Simulation summary

Crystal & Space group & Method & Formation energy [eV/atom] \\
\hline
Ba$_3$Ca$_4$H$_{12}$BrCl & I4mm, #107 & r²SCAN & -0.91 \\